1. WBr5 adsorbed on Si-terminated tetragonal WSi2(112) precovered with 5.6 Br per nm², 1.24 nm² cell: rev-vdW-DF2 (remark: the surface itself rearranges; the layer rearranges into a higher form than its reference, and a lower one may exist; the layer has a lower arrangement that the search missed) shortest bond from adsorbate Br to surface Si 2.47 Å, longest W-Br bond length within the adsorbate 2.67 Å